Computed values

Cs2GeBr6 (space group Fm-3m, cubic) by DFT-r2SCAN => volume 35 Å³/atom
ordered InP0.25As0.75 (space group R-3m, rhombohedral), (11-20)-oriented surface, 5.9 Å thin film by MACE-MPA-0 (machine-learned potential) => surface energy 0.5 J/m2
CaAg2Ga (space group R-3m, rhombohedral), (10-10)-oriented surface, 6.5 Å thin film by DFT (LDA) (remark: doubtful: it includes the strain energy of another functional's geometry) => surface energy 1.0 J/m2
MgO2 (magnesium peroxide) (space group Pa-3, cubic), Br_O, 1 out of 32 by PBEsol+SOC => net spin moment of the cell 0.998 μB, largest spin moment on one atom 0.471 μB, largest orbital moment on one atom, in size 0.000 μB
Pt7Zn2 (space group P-31m, trigonal) by DFT-PBEsol => elastic constant C33 377.8 GPa, elastic constant C44 58.86 GPa, highest zone-centre vibration of the computed cell 207.2 cm⁻¹, Poisson's ratio (Hill average) 0.357, longitudinal speed of sound in a polycrystal 4.354 km/s, transverse speed of sound in a polycrystal 2.052 km/s
Sc2CoAl8 (space group P4/mmm), Ti substituting for Sc, 1 in 8 by DFT-HSE06 => substitution energy 0.4 eV
hexagonal zinc indium sulfide (space group P-3m1, trigonal) by HSE06+D3(BJ) => calculated widest gap near the Fermi level 1.106 eV, calculated gap between filled and empty levels 1.106 eV [experimental value: ZnIn2S4 (phase not stated): band gap = 2.6 eV (single crystal, photoelectric measurements)]
B3NPAs (space group Cm, monoclinic), (010)-oriented surface, 5.9 Å thin film by DFT-r2SCAN => ionization potential 5.8 eV
ordered AlP0.4As0.6 (space group C2, monoclinic), Se_As (site 1 of 2), 8.33% Se doping by DFT-PBEsol => calculated widest gap near the Fermi level 1.317 eV, calculated gap between filled and empty levels 0.000 eV
Sr2MnO3Cl (space group P4/nmm, tetragonal), (100)-oriented surface, 3.9 Å thin film by r2SCAN+rVV10 => ionization potential 4.2 eV
LaY3O6 (space group R3), neutral Y vacancy (site 1 of 3), 30-atom cell by r2SCAN+D3(BJ)-ATM => net spin moment of the cell 3 μB, largest spin moment on one atom 0.635 μB
MgVGe (space group P4/nmm), neutral Ge interstitial, 24-atom cell, from the pure elements by DFT (LDA) (remark: doubtful: it includes the strain energy of another functional's geometry) => formation energy 2.2 eV